DFT results

melt-quenched amorphous Te-Sn-Sb (13 at.% Sn and 8 at.% Sb, balance Te) by r2SCAN+rVV10 (remark: a learned potential made the glass) => density 5.925 g/cc, Young modulus 21.6 GPa, mean coordination number 2.65, mean bond distance 2.926 angstrom, energy of formation 0.0178 eV per atom
melt-quenched amorphous Hf16Sc11.7Zr8.7O56.6N7 by r²SCAN (remark: a learned potential made the glass) => ε(0) 23.7